- ScH₂Br [R3̄m, rhombohedral]: r2SCAN+rVV10 energy separation between the two highest valence bands 2.22 eV
- Tm₄Si₂O₇S₃ [I4₁/amd, tetragonal]: r2SCAN energy separation between the two highest valence bands 0.08 eV
- CuSbOSe [Pmc21]: r2SCAN energy separation between the two highest valence bands 0.26 eV
- BaTcH₉ [P6₃/mmc, hexagonal]: r2SCAN energy separation between the two highest valence bands 0.00 eV
- K₂C₆O₄Br₂·2H₂O [P2₁/c, monoclinic]: r2SCAN+rVV10 energy separation between the two highest valence bands 0.00 eV
- CsRb₃P₂O₇ [C2/m, monoclinic]: r2SCAN energy separation between the two highest valence bands 0.03 eV
- ordered Hg₀.₂₅Zn₀.₇₅Te [Pmn2₁, orthorhombic]: r2SCAN+rVV10 energy separation between the two highest valence bands 0.00 eV
- Ca₃Al₂Sb₄ [Pnnm, orthorhombic]: r2SCAN+rVV10 energy separation between the two highest valence bands 0.18 eV
- C₂H₇O₈PSr [P2₁/c, monoclinic]: r2SCAN+rVV10 energy separation between the two highest valence bands 0.00 eV
- Y2CrO6 [C2/c]: r2SCAN energy separation between the two highest valence bands 0.00 eV
- NaLiGeBr4 [Imma]: r2SCAN+rVV10 energy separation between the two highest valence bands 0.11 eV
- ordered Rb₀.₇₅K₀.₂₅Br [Cmmm, orthorhombic]: r2SCAN+rVV10 energy separation between the two highest valence bands 0.00 eV